YTe3 (Cmcm); rev-vdW-DF2; mass per unit volume: 6.54 g/cm³; decomposition energy (negative if stable): -21 meV atom⁻¹; DOS(EF): 0.239 per eV per atom
Ba8 Cu12 Gd4 O27 (C2/m, No. 12); r2SCAN+U; mass per unit volume: 6.86 g/cm³; decomposition energy (negative if stable): 9 meV atom⁻¹; DOS(EF): 0.12 per eV per atom
Al8 Mn4 Tb1 (I4/mmm, No. 139); r2SCAN meta-GGA; mass per unit volume: 4.90 g/cm³; decomposition energy (negative if stable): -10 meV atom⁻¹; DOS(EF): 0.30 per eV per atom
Ge6 Ru7 Sc4 (Im-3m, No. 229); r2SCAN meta-GGA; mass per unit volume: 8.24 g/cm³; decomposition energy (negative if stable): 12 meV atom⁻¹; cohesive energy per atom: 5.55 eV per atom; DOS(EF): 0.67 per eV per atom
BaZn2Sb2 (Pnma); DFT (PBEsol); mass per unit volume: 6.35 g/cm³; decomposition energy (negative if stable): -31 meV atom⁻¹; DOS(EF): 0.06 per eV per atom
La3Co2Sn7 (Cmmm); r2SCAN+rVV10; mass per unit volume: 7.76 g/cm³; decomposition energy (negative if stable): 3 meV atom⁻¹; cohesive energy per atom: 4.50 eV per atom; DOS(EF): 0.61 per eV per atom
Ag2ZrTe3 (C2/m); r2SCAN meta-GGA; mass per unit volume: 6.67 g/cm³; decomposition energy (negative if stable): 2 meV atom⁻¹; cohesive energy per atom: 3.62 eV per atom
Co3 Ga9 Y2 (Cmcm, No. 63); r2SCAN meta-GGA; mass per unit volume: 7.56 g/cm³; decomposition energy (negative if stable): -5 meV atom⁻¹; cohesive energy per atom: 3.88 eV per atom; DOS(EF): 0.35 per eV per atom
Fe3 Pd13 (Amm2, No. 38); r2SCAN meta-GGA; mass per unit volume: 11.06 g/cm³; decomposition energy (negative if stable): 17 meV atom⁻¹; cohesive energy per atom: 4.33 eV per atom; DOS(EF): 0.61 per eV per atom
Ag2CuTaTe4 (P-42m); r2SCAN+rVV10; mass per unit volume: 6.79 g/cm³; decomposition energy (negative if stable): -4 meV atom⁻¹; cohesive energy per atom: 3.85 eV per atom
Ni2 Sc2 Sn1 (P4/mbm, No. 127); DFT (PBEsol); mass per unit volume: 6.59 g/cm³; DOS(EF): 0.72 per eV per atom
Ga1 Tb3 Te2 (Immm, No. 71); r2SCAN meta-GGA; mass per unit volume: 7.80 g/cm³; decomposition energy (negative if stable): 17 meV atom⁻¹; DOS(EF): 0.27 per eV per atom
Co2 Sb1 Te2 (P63/mmc, No. 194); r2SCAN+rVV10; mass per unit volume: 8.13 g/cm³; decomposition energy (negative if stable): 69 meV atom⁻¹; cohesive energy per atom: 3.67 eV per atom; DOS(EF): 0.50 per eV per atom
MnFe3Ga2 (C2/c); r2SCAN meta-GGA; mass per unit volume: 7.97 g/cm³; decomposition energy (negative if stable): 76 meV atom⁻¹; cohesive energy per atom: 3.90 eV per atom; DOS(EF): 0.38 per eV per atom
O8 Se2 Si1 (C2/c, No. 15); r2SCAN+rVV10; mass per unit volume: 3.66 g/cm³; decomposition energy (negative if stable): 178 meV atom⁻¹; cohesive energy per atom: 4.08 eV per atom
Zr3Ag4Zn2 (I4/mmm); r2SCAN meta-GGA; mass per unit volume: 8.47 g/cm³; decomposition energy (negative if stable): 105 meV atom⁻¹; cohesive energy per atom: 3.57 eV per atom; DOS(EF): 0.76 per eV per atom
NdTh2As3 (Immm); r2SCAN+rVV10; mass per unit volume: 8.54 g/cm³; decomposition energy (negative if stable): 0 meV atom⁻¹; DOS(EF): 0.46 per eV per atom
In2 Mg2 Se5 (P-3m1, No. 164); rev-vdW-DF2; mass per unit volume: 4.78 g/cm³; decomposition energy (negative if stable): 8 meV atom⁻¹
Bi17W3O34 (P1); r2SCAN+U+rVV10; mass per unit volume: 9.07 g/cm³; decomposition energy (negative if stable): 57 meV atom⁻¹
In8SiO14 (Pmc21); r2SCAN meta-GGA; mass per unit volume: 5.61 g/cm³; decomposition energy (negative if stable): 230 meV atom⁻¹; cohesive energy per atom: 4.55 eV per atom
In1 Mg2 N4 Sb1 (Pmn21, No. 31); r2SCAN meta-GGA; mass per unit volume: 5.09 g/cm³; decomposition energy (negative if stable): 7 meV atom⁻¹; cohesive energy per atom: 3.89 eV per atom
In1 Mg2 O6 Sb1 (R3, No. 146); r2SCAN meta-GGA; mass per unit volume: 5.66 g/cm³; decomposition energy (negative if stable): -3 meV atom⁻¹; cohesive energy per atom: 4.77 eV per atom [experimental value: In1 Mg2 O6 Sb1 (rhombohedral Mg3TeO6 type, R-3): density = 5.43 g/cm³ (X-ray density)]
chalcopyrite BeSnAs2; r2SCAN meta-GGA; mass per unit volume: 5.18 g/cm³; decomposition energy (negative if stable): -73 meV atom⁻¹; cohesive energy per atom: 3.45 eV per atom
Ga2 Ge1 Li2 S6 (Fdd2, No. 43); r2SCAN meta-GGA; mass per unit volume: 2.89 g/cm³; decomposition energy (negative if stable): 32 meV atom⁻¹; cohesive energy per atom: 3.70 eV per atom
zinc azide (Zn(N3)2) (P21/c, No. 14); r2SCAN+rVV10; mass per unit volume: 2.66 g/cm³; decomposition energy (negative if stable): 405 meV atom⁻¹; cohesive energy per atom: 4.00 eV per atom
LiSi2P3 (Cc); r2SCAN+rVV10; mass per unit volume: 2.31 g/cm³; decomposition energy (negative if stable): 2 meV atom⁻¹; cohesive energy per atom: 4.01 eV per atom
Be4 Cs1 P3 (P4/mmm, No. 123); r2SCAN+rVV10; mass per unit volume: 3.22 g/cm³; decomposition energy (negative if stable): -36 meV atom⁻¹; cohesive energy per atom: 3.84 eV per atom
LaGaGeH (P3m1); r2SCAN+rVV10; mass per unit volume: 6.56 g/cm³; decomposition energy (negative if stable): 58 meV atom⁻¹; cohesive energy per atom: 4.06 eV per atom; DOS(EF): 0.41 per eV per atom
Mg2 Mn1 O6 W1 (R3, No. 146); r2SCAN+U; mass per unit volume: 5.86 g/cm³; decomposition energy (negative if stable): 17 meV atom⁻¹
F7 K1 Sc2 (Cmmm, No. 65); r2SCAN meta-GGA; mass per unit volume: 3.12 g/cm³; decomposition energy (negative if stable): -25 meV atom⁻¹; cohesive energy per atom: 5.55 eV per atom
La3Bi2Se (P-3m1); r2SCAN+rVV10; mass per unit volume: 7.55 g/cm³; decomposition energy (negative if stable): 16 meV atom⁻¹; cohesive energy per atom: 5.03 eV per atom; DOS(EF): 0.36 per eV per atom
C3 Cr2 Tb2 (C2/m, No. 12); r2SCAN meta-GGA; mass per unit volume: 8.01 g/cm³; decomposition energy (negative if stable): -11 meV atom⁻¹; DOS(EF): 0.43 per eV per atom